HSE06 predicts that Y on Al's site next to a vacancy of N in wurtzite AlN in P63mc (charge 0, spin 1/2, about Cs symmetry, nucleus: N with 3 Al at 1.86 to 1.87 Å and 1 Y at 2.26 Å, 2.26 Å from the atom with the most spin) has a ¹⁴N isotropic hyperfine coupling constant of -0.40 MHz, a ¹⁴N anisotropic hyperfine constant b (A∥ = a + 2b) of 0.90 MHz, a ¹⁴N nuclear quadrupole coupling constant of -0.81 MHz, an electric field gradient asymmetry parameter of 0.12, a site spin magnetisation (Voronoi-cell integration) of 0.021 electrons and a net p-electron spin within the atom's projector augmented-wave sphere of 0.005 electrons.
DD-PBE0 on HSE06 geometries gives Mg on B's site next to a vacancy of N in h-BN in P63/mmc (at the measured lattice, charge +1, spin 1/2, about Cs symmetry, nucleus: N with 2 B at 1.42 Å and 1 Mg at 1.98 Å, with the most spin, mean of 2 alike) a ¹⁴N isotropic hyperfine coupling constant of 45.0 MHz, a ¹⁴N anisotropic hyperfine constant b (A∥ = a + 2b) of 21.3 MHz, a ¹⁴N nuclear quadrupole coupling constant of 2.17 MHz and a site spin magnetisation (Voronoi-cell integration) of 0.408 electrons.